Simulation summary

wurtzite gallium arsenide (P63mc, No. 186), uniaxial strain ε = -0.8% along [1-100] by HSE06@PBE → calculated minimum direct energy gap 1.100 eV [measured: unstrained GaAs (F-43m): band gap = 1.43 eV (bulk)]
rutile tin dioxide, (001) plane strained biaxially by +1% by GW (G₀W₀@PBE) → calculated Eg 1.71 eV [measured: unstrained SnO2 (P42/mnm): band gap = 3.6 eV (bulk)]
tetragonal CoPdSi4 (P4/mmm, No. 123) by LDA → electronic DOS in a window of about ±0.2 eV centered on the Fermi energy 0.206 states/eV per atom
CrOCl (chromium(III) oxychloride), isolated sheet, +1.6% equibiaxial in-plane strain by GGA-PBEsol → electron affinity χ 5.08 eV